Simulation summary

crystal  space group  system  functional  computed photon energy of the first bright exciton (counted from G0W0's gap) [eV]
rhombohedral SiO2  R-3m  gap: G0W0  the Bethe-Salpeter equation (on r²SCAN's bands, from G0W0's gap)  8.75